Computed values

According to r²SCAN+D3(BJ), vanadium replacing zirconium (next to 6 S) in Zr3S4Se2 (P-3m1) (dopant: V, 16.7%) has an a of 3.670 Å, a unit-cell edge length c of 17.58 Å, a mean distance between the dopant and its 6 nearest neighbours of 2.443 Å and a relative change in volume per atom of -3.698 %. At the DFT (r2SCAN) level, CoAl2Si2 (C2/m) shows an a of 8.425 Å, a length of lattice vector b of 3.671 Å, a unit-cell edge length c of 9.071 Å, a calculated density of 4.025 g cm⁻³, a mean nearest-neighbour (NN) spacing of 2.347 Å and an angle β between the conventional lattice vectors a and c of 96.14 degrees. At the DFT (r2SCAN) level, Te substituting for Se (site 1 of 3) in Sc6SbSe5 (C2/m) (1 in 20) shows an a of 6.814 Å, a length of lattice vector b of 11.77 Å, a unit-cell edge length c of 6.806 Å, a mean distance between the dopant and its 6 nearest neighbours of 2.912 Å and a relative change in volume per atom of 1.059 %. According to DFT (r2SCAN), UCo3 (R-3m) has an a of 4.730 Å and a unit-cell edge length c of 23.85 Å. As measured, UCo3 (R-3m) has a = 4.849, c = 24.317 Å (PuNi3 type, X-ray diffraction). According to DFT (r2SCAN), a Zn substitutional on B in cubic boron arsenide (F-43m) (substitution level 1/16) has an a of 4.837 Å, a mean distance between the dopant and its 4 nearest neighbours of 2.288 Å and a relative change in volume per atom of 3.170 %. According to DFT (r2SCAN), the Sr_K defect in K2Pt (Fm-3m) (1 out of 16) has an a of 7.543 Å, a mean distance between the dopant and its 4 nearest neighbours of 3.060 Å and a relative change in volume per atom of -0.171 %. According to DFT (r2SCAN), the Ta_Nb defect (site 5 of 5) in Nb2AsP (C2) (1 out of 16) has an a of 10.74 Å, a length of lattice vector b of 11.60 Å, a unit-cell edge length c of 4.808 Å, a mean distance between the dopant and its 6 nearest neighbours of 2.577 Å and a relative change in volume per atom of -0.089 %. At the DFT (r2SCAN) level, the Au_Mg defect in MgC2 (P4_2/mnm) (dopant: Au, 6.25%) shows an a of 3.932 Å, a unit-cell edge length c of 4.963 Å, a mean distance between the dopant and its 2 nearest neighbours of 2.039 Å and a relative change in volume per atom of 0.390 %.